Computed values

| compound | space group | theory | VBM offset between the two spin channels [eV] | spin splitting between the conduction band edges [eV] |
|---|---|---|---|---|
| monoclinic Cs₂Np₂ZrSe₆ | C2/m, monoclinic | r2SCAN+rVV10 | 1.59 | 0.27 |
| rhombohedral Ta₈O₁₃(SO₄)₈ | R-3, rhombohedral | DFT-r2SCAN | 1.35 | 0.00 |
| triclinic V₃W(PO₄)₆ | P1, triclinic | r2SCAN+U | 1.06 | 0.73 |
| LaCrOS2 | Pnma | DFT-r2SCAN | 0.07 | 0.09 |
| cobalt bloom (Co₃(AsO₄)₂·8H₂O) | - | r2SCAN+U+rVV10 | 0.00 | 0.13 |
| triclinic K₂Pu₃O₈(TeO₃)₂ | P-1, triclinic | r2SCAN+U | 0.31 | 0.40 |
| cubic Rb₂NaGdF₆ | Fm-3m, cubic | DFT-r2SCAN | 0.89 | 0.21 |
| tetragonal MgFeVO₄ | P4₁, tetragonal | r2SCAN+U | 1.39 | 1.57 |
| UBr2Cl | Cmcm | r2SCAN+rVV10 | 2.74 | 0.72 |
| tetragonal GaCrVO₆ | P4₂nm, tetragonal | r2SCAN+U | 0.35 | 0.78 |
| K2Pa2S5 | Cmce | r2SCAN+rVV10 | 1.69 | 0.06 |
| monoclinic Fr₃UBr₆ | P2₁/c, monoclinic | r2SCAN+U | 2.53 | 0.05 |
| orthorhombic CrVO₂Cl₂ | Pmm2, orthorhombic | r2SCAN+U+rVV10 | 0.05 | 0.04 |
| LiCr2F6 | Pc | r2SCAN+U | 4.74 | 1.17 |
| monoclinic Ca₂NpMoO₆ | P2₁/c, monoclinic | r2SCAN+U | 2.07 | 0.58 |
| C14H18Fe | P-1 | r2SCAN+rVV10 | 0.08 | 0.11 |